Simulation summary

According to r2SCAN, Si solute at the Σ13(431)[-111] symmetric tilt grain boundary of fcc Cu (replacing Cu, 1.02 solute atoms per nm²) has a closest Si-Cu approach of 2.25 Å, a Bader-analysis charge state of the silicon solute (negative = electrons gained) of 0.22 e and a GB expansion along the plane normal, referenced to the clean GB of 0.01 Å.